First-principles data

compound	case	method	remark	initial-state O 1s core-level binding energy shift relative to the O average in the defect-free film [eV]	O 1s binding energy shift in the initial-state approximation, relative to the same atom without the defect [eV]
amorphous In-Ga-Zn oxide (In:Ga:Zn = 4:1:1)	O atom (bonded to 3 In and 1 Zn; 2.86 Å from the defect) at an O vacancy (charge +2; the missing O was bonded to 2 In and 1 Zn; nearest metals In at 2.3 Å, Zn at 2.4 Å, In at 2.6 Å, Zn at 2.9 Å and In at 3.1 Å)	r2SCAN meta-GGA	not checked against measurements; a learned potential made the glass; without the cell's charged background, about 0.2 eV higher per unit of positive charge; with the core hole its sign may differ	0.31	0.21